baddeleyite (ZrO2), Co_{Zr}, charge 0, spin 5/2, about C1 symmetry, nucleus: O with 1 Co at 2.07 Å and 3 Zr at 2.16 to 2.28 Å, 2.07 Å from the atom with the most spin by HSE06 -> p contribution to the site's PAW-sphere spin magnetisation 0.099 electrons
wurtzite GaN (P63mc), Ca on Ga's site next to a vacancy of Ga, net spin 2 μB at charge -2 and 1 μB at charge -3 by DD-r²SCAN (remark: one charge is never the lowest (negative U); the pair isn't bound at some charges; such values missed their lab check) -> emission linewidth at 0 K for electron capture by the -2 charge state 0.42 eV, free-to-bound emission linewidth at 0 K (hole capture in charge state -3) 0.36 eV
gas-phase ion-pair formation e⁻ + SeCl(SMe) → SeCl⁻ + SMe⁺ (rearranged) + e⁻ by PBE0-D3(BJ)//ωB97X-D3(BJ) (remark: not checked against measurements) -> thermodynamic energy threshold E_thr at 0 K 8.14 eV
SiFI* dissociation to SiF* + I* on the Ti5Si3(0001) surface exposing both Si and Ti by RPBE//rev-vdW-DF2 (remark: the program warned about an electronic state; the barrier may be far too high, as the top wasn't joined to the reactant; no saddle, as the path falls straight to the products) -> energy of the highest point on the proposed path relative to the adsorbed reactant 0.71 eV